1. MnCo2 (space group I4/mmm): r2SCAN electric field gradient Vzz at Mn 0.20 ×10²¹ V/m², electric field gradient asymmetry η at the manganese nucleus 0.00, magnitude of the Mn quadrupole coupling constant 1.58 MHz, Mn NQR frequency ν_NQR (highest line) 0.473 MHz, electric field gradient Vzz at Co -1.21 ×10²¹ V/m², electric field gradient asymmetry η at the cobalt nucleus 0.00
2. Sn4ZnRh2 (space group R-3m): r2SCAN Sn 5p orbital occupancy per atom 2.6, barycentre of the filled part of the Sn 5p band referenced to the Fermi energy -3.34 eV